Calculated properties

Calculations on V_Ga-V_N in α-GaN (net spin 1 μB at charge +3 and 2 μB at charge +2) with DFT-r2SCAN (remark: the spin is unsure; may be a broken-symmetry spin state; one charge would lose its carrier to a band; this method missed its lab check) yield a (+2/+3) triple donor level above the valence band of -0.48 eV and a (+2/+3) triple donor level below the conduction band of 2.84 eV.